Computed values

Formula, Symmetry, Case, Method, Result
Ca4Zn2N2BiSb, P4/mmm, "P4/mmm-ordered, unlike-pair fraction 100%", LDA, DOS near E_F (about ±0.4 eV) 0.129 states/eV per atom
MnZn4Sn, R3m, at the lattice parameters of MnCu4Sn, r2SCAN, DOS near E_F (about ±0.4 eV) 0.466 states/eV per atom; maximum site-projected spin moment 3.762 μ_B
α-molybdenum digermanide, -, -, r2SCAN, DOS near E_F (about ±0.4 eV) 0.139 states/eV per atom; G_VRH 125.0 GPa; polycrystalline Young's modulus (Hill) 302.0 GPa; Poisson's ratio (Hill) 0.208; isotropic aggregate V_P 6.313 km s⁻¹; transverse elastic wave velocity in the polycrystal 3.835 km s⁻¹
r-TiAl2, -, external pressure of 5 GPa, PBEsol, DOS near E_F (about ±0.4 eV) 0.431 states/eV per atom
FePt12In3, P4/mmm, -, r2SCAN, DOS near E_F (about ±0.4 eV) 0.631 states/eV per atom; degree of spin polarisation around E_F 3.20 %; maximum site-projected spin moment 3.629 μ_B
LaFe2Ga, P6_3/mmc, spins antiparallel between neighbouring (11-20) planes, HSE06, DOS near E_F (about ±0.4 eV) 0.460 states/eV per atom; maximum site-projected spin moment 2.592 μ_B
UPt4B, P6/mmm, "+1.5% (11-20) biaxial strain, out-of-plane dimension fixed", PBEsol+SOC, DOS near E_F (about ±0.4 eV) 1.228 states/eV per atom; maximum site-projected spin moment 1.791 μ_B; maximum on-site orbital magnetic moment (absolute value) 3.153 μ_B
Fe10CoPd, C2/m, under uniaxial strain of +2% in the [010] direction, r2SCAN, DOS near E_F (about ±0.4 eV) 0.543 states/eV per atom; degree of spin polarisation around E_F -53.04 %; maximum site-projected spin moment 3.029 μ_B; E_strain 1.814 meV/atom; longitudinal stress in uniaxial tension (+) or compression (−) 2.292 GPa
Mg2Ni10As3P, C2, +3% (010) biaxial strain, r2SCAN, DOS near E_F (about ±0.4 eV) 0.617 states/eV per atom; E_strain 14.83 meV/atom; direction-averaged in-plane stress σ_ip (positive for tension) 5.403 GPa
Ga2AlN2P, P6_3mc, under uniaxial strain of -3% in the [1-100] direction, HSE06, DOS near E_F (about ±0.4 eV) 0.033 states/eV per atom
MgTiRh4Zn2, P4/mmm, "P4/mmm-ordered, unlike-pair fraction 100%", WC, DOS near E_F (about ±0.4 eV) 0.426 states/eV per atom
NiIn5, I4/mcm, +1.5% (001) biaxial strain, PBEsol, DOS near E_F (about ±0.4 eV) 0.348 states/eV per atom; E_strain 1.464 meV/atom; direction-averaged in-plane stress σ_ip (positive for tension) 0.880 GPa
W3RuS4, P-1, -, r2SCAN, DOS near E_F (about ±0.4 eV) 0.430 states/eV per atom
Ta2OsIr2NiZn2, C222, -, LDA, DOS near E_F (about ±0.4 eV) 0.442 states/eV per atom
HfFe2Al, P4/mmm, "P4/mmm-ordered, unlike-pair fraction 33%", PBEsol, DOS near E_F (about ±0.4 eV) 1.190 states/eV per atom; maximum site-projected spin moment 0.292 μ_B; energy relative to the Fm-3m ordering 76.62 meV/atom
CoPtSe4, C2/m, -, LDA, DOS near E_F (about ±0.4 eV) 0.466 states/eV per atom